Q: What does r2SCAN+rVV10 give for a substrate-free film of 4 cation layers cut parallel to (0001) from a wurtzite-type AlN crystal (P63mc) ((2×2) cell, F⁻(ads) on the + face, H⁺(ads) on the − face, 3 of each per 33 Å²) (remark: not checked against measurements)?
A: The surface stress f<sub>xx</sub> (x along the 6.20 Å cell edge, tensile > 0) is 1.73 N/m, the diagonal component of the surface stress tensor perpendicular to the 6.20 Å lattice vector (tension taken as positive) is 0.00 N/m and the absolute off-diagonal component of the surface stress tensor, with one axis along the 6.20 Å cell edge is 0.00 N/m.